Computed values

Formula	Symmetry	System	Functional	Remark	Result
Pb3Sn2S3Te2	Cm	neutral Sn vacancy (next to 4 S and 2 Te), 30-atom cell	r2SCAN+rVV10+SOC	-	calculated gap between filled and empty levels 0.173 eV
chalcopyrite silver indium selenide	-	iridium at the silver position, 1 in 8	r2SCAN	doubtful: the moment doesn't fit the electron count, so bands are partly filled on this k-mesh	calculated gap between filled and empty levels 0.000 eV
Cu2ZnGeTe4	I-42m	titanium at the zinc position, 1 in 4	HSE06	-	calculated gap between filled and empty levels 0.000 eV; net spin moment of the cell 0.000 μB; largest spin moment on one atom 0.002 μB
LiLa2FeO6	R-3	neutral Li interstitial, 40-atom cell	r2SCANh	not the ground state	calculated gap between filled and empty levels 1.164 eV; net spin moment of the cell 11 μB; largest spin moment on one atom 2.705 μB
Ni2SiO4 (nickel orthosilicate)	Fd-3m	iridium at the silicon position, 1 in 4	PBEsol	doubtful: the moment doesn't fit the electron count, so bands are partly filled on this k-mesh	calculated gap between filled and empty levels 0.000 eV
MoSeTe	P-3m1	neutral Se vacancy (site 2 of 2), 36-atom cell	rVV10	-	calculated gap between filled and empty levels 0.000 eV
Cu2ZnSnS4	Pmn21	Se substituting for S (site 1 of 3), 1 in 16	HSE06	-	calculated gap between filled and empty levels 1.176 eV
K5CoSeO2	P4/mmm	neutral cobalt monovacancy, 36-atom cell	r2SCAN50	-	calculated gap between filled and empty levels 2.747 eV; net spin moment of the cell 7 μB; largest spin moment on one atom 2.095 μB
Y3MnAlPS6	P1	far pair	PBEsol	not the ground state; doubtful: the moment doesn't fit the electron count, so bands are partly filled on this k-mesh	calculated gap between filled and empty levels 0.000 eV
Cs2SnHgBr6	R-3	-	PBEsol	-	calculated gap between filled and empty levels 0.045 eV
Sc4InAlN6	P3m1	O substituting for N (site 1 of 6), 1 in 24	HSE06	-	calculated gap between filled and empty levels 0.000 eV
Bi8Te3	R-3m	tin at the bismuth position (site 1 of 4), 4.17% Sn	HSE06	-	calculated gap between filled and empty levels 0.000 eV
InAlO2	R-3m	-	HSE12s	-	calculated gap between filled and empty levels 0.037 eV
SnSi10C	Pm	aluminum at the silicon position (site 10 of 10), 1 in 40	HSE06	-	calculated gap between filled and empty levels 0.000 eV
MgGa2GeN4	I-42m	sulfur at the nitrogen position, 25% S	HSE06	-	calculated gap between filled and empty levels 0.000 eV
MgZn5S3Te3	P3m1	neutral zinc monovacancy (site 1 of 5), 36-atom cell	HSE06	-	calculated gap between filled and empty levels 0.000 eV; largest spin moment on one atom 0.047 μB
K2CdN12	C2/m	neutral nitrogen monovacancy (site 5 of 6), 45-atom cell	DD-r2SCANH	-	calculated gap between filled and empty levels 3.323 eV; net spin moment of the cell 1 μB; largest spin moment on one atom 0.246 μB
MgV2O2F6	C2	neutral O interstitial, 33-atom cell	HSE06	-	calculated gap between filled and empty levels 3.030 eV; net spin moment of the cell 6 μB; largest spin moment on one atom 0.919 μB
Sc4RuZn	P4/mmm	neutral ruthenium antisite on the scandium site (4-fold site), 24-atom cell	HSE06	-	calculated gap between filled and empty levels 0.000 eV; largest spin moment on one atom 0.955 μB
Cd6S2Se3Te	P3m1	silver at the cadmium position (site 3 of 6), 1 in 24	PBEsol	-	calculated gap between filled and empty levels 0.000 eV
In4Al2N5P	P3m1	carbon at the nitrogen position (site 5 of 5), 1 in 15	LDA	-	calculated gap between filled and empty levels 0.000 eV
CoZnSnO4	Imma	neutral tin antisite on the cobalt site, 28-atom cell	LDA	doubtful: the moment doesn't fit the electron count, so bands are partly filled on this k-mesh	calculated gap between filled and empty levels 0.000 eV
RuTlF6	R-3	cobalt at the ruthenium position, 1 in 4	PBEsol+U	-	calculated gap between filled and empty levels 0.000 eV
Ga7N4P3	Cm	-	HSE06	doubtful: the cell isn't fully relaxed	calculated gap between filled and empty levels 0.131 eV